| compound | case | method | remark | result |
|---|---|---|---|---|
| product complex of the vapor-phase ligand redistribution MoOF$_{4}$ + AlI$_{3}$ → MoOF$_{3}$I + AlFI$_{2}$ | S = 0 | ωB97X-D3(BJ) (ωB97X-V for some structures) | - | entropy at 298 K and 1 bar relative to the separated reactants -172.2 J/(mol K) |
| W(110) with a terrace Br density of 0.9 per nm² | etch step *WBr + *Br → WBr2(g) (the W is an adatom, and takes Br from the terrace), simulation cell with a 1.13 nm² cross-section parallel to the surface | rev-vdW-DF2//r2SCAN+rVV10 | not checked against measurements; a higher saddle may lie on the way; the initial surface has a lower form | activation barrier 0.30 eV |
| CH$_{3}$C(CH)O* → CH$_{3}$CCH* + O* on N/Ti-terminated TiN(100) | - | rev-vdW-DF2 | not checked against measurements | reaction energy (each species adsorbed separately) 1.05 eV |
| polar o-Hf$_{0.5}$Zr$_{0.5}$O$_{2}$ with 6.25% of the cations replaced by Ca and 3.12% of the O sites left vacant as compensation | (001) film, +2% biaxial strain, Hf$_{15}$Zr$_{15}$Ca$_{2}$O$_{62}$ SQS cell, single domain, axis 1 = long axis, axis 3 ∥ P (fluorite reference) | r2SCAN+rVV10 | - | clamped-ion piezoelectric constant e33 0.51 C/m²; internal-strain part of the piezoelectric constant e33 -2.26 C/m²; clamped-ion elastic constant C33 400 GPa |
| rutile cell of 8 TiO$_{2}$ formula units in which 4 Ga and 4 Ta occupy Ti sites | lowest-energy config. found, stress = 0, SG P$\bar{4}$21m, ideal rutile axes a ≤ b | PBEsol on r2SCAN+rVV10 geometries | not checked against measurements | mean Born effective charge of Ga along a 3.37 e; mean Born effective charge of Ga along b 3.37 e; mean Born effective charge of Ga along c 4.30 e; mean Born effective charge of Ta along a 7.06 e; mean Born effective charge of Ta along b 7.06 e; mean Born effective charge of Ta along c 6.92 e |
| interstitial H at the interfaces of SiO$_{2}$ on both polar surfaces of GaN | in GaN, 2.2 Å from interface 2 on its N face (000$\bar{1}$) facing SiO$_{2}$, relaxed with 1 N bond(s) at charge +1 and 3 Ga bond(s) at charge -1 | DFT-HSE06 | one site in one model; this method missed its lab check | transition level above valence band of GaN (+1/-1) 3.06 eV; transition level below conduction band of GaN (+1/-1) 0.16 eV; transition level above valence band of amorphous SiO2 (+1/-1) 4.12 eV; transition level below conduction band of amorphous SiO2 (+1/-1) 3.35 eV |
| InGaZnO$_{4}$ (amorphous, quench rate = 3 K/ps) | O atom (bonded to 1 In and 3 Zn; 3.43 Å from the defect) at interstitial H (charge -1; as a hydroxyl; nearest metals Zn at 2.3 Å, Zn at 2.6 Å, Zn at 2.6 Å, In at 2.7 Å and Zn at 2.9 Å) | HSE06 on r2SCAN geometries | such values missed their lab check; a learned potential made the glass; metals trap two of the electrons, and in HSE06 such forms are almost never as stable as charge +1; includes a lasting rearrangement of the glass | quadrupole coupling C_Q of ¹⁷O 3.36 MHz |
| gaseous TaO2Br⁻ | doublet, anion of: bromodioxotantalum | ωB97X-D3(BJ) | - | harmonic wavenumber (mode 1 of 6 in ascending order) 83 cm-1; harmonic wavenumber (mode 2 of 6 in ascending order) 125 cm-1; harmonic wavenumber (mode 3 of 6 in ascending order) 210 cm-1; harmonic wavenumber (mode 4 of 6 in ascending order) 315 cm-1; harmonic wavenumber (mode 5 of 6 in ascending order) 891 cm-1; harmonic wavenumber (mode 6 of 6 in ascending order) 958 cm-1 |
| amorphous In-Ga-Zn oxide (In:Ga:Zn = 2:2:1) | O atom (bonded to 1 In, 1 Ga and 2 Zn; 3.51 Å from the defect) at interstitial H (charge +1; as a hydroxyl; nearest metals Ga at 2.3 Å, Ga at 2.3 Å, Zn at 2.4 Å, Zn at 2.5 Å and In at 2.6 Å) | HSE06 on r2SCAN geometries | such values missed their lab check; a learned potential made the glass; includes a lasting rearrangement of the glass | quadrupole coupling C_Q of ¹⁷O 2.55 MHz |
| gas-phase dissociation Te(iPr)Cl → Te(iPr) + Cl | - | ωB97M-V//ωB97X-D3(BJ) | not checked against measurements; a structure keeps a stray imaginary mode | bond dissociation energy at 0 K 2.68 eV |
| amorphous oxide of Ga and Zn in the atomic ratio 1:5 | O atom (neighbours Ga at 1.81 Å (which has 4 O), Zn at 1.93 Å (3 O), Zn at 2.00 Å (5 O); 2.7 Å from the defect) at interstitial H (charge 0; as H on metal; nearest metals Zn at 1.6 Å, Zn at 1.7 Å, Zn at 2.6 Å, Zn at 2.7 Å and Ga at 3.3 Å) | LAK on r2SCAN geometries | a learned potential made the glass; the structure isn't a minimum in HSE06; this form is never the stable one in HSE06 | net s spin on the atom (in its PAW sphere) 0.002 electrons; net p spin on the atom (in its PAW sphere) 0.083 electrons |
| rocksalt magnesium monoxide | N$_{i}$ | DFT-HSE06 | the guest may have taken a host atom's site | distance from the N atom to its nearest neighbour, Mg (charge -3) 1.97 Å |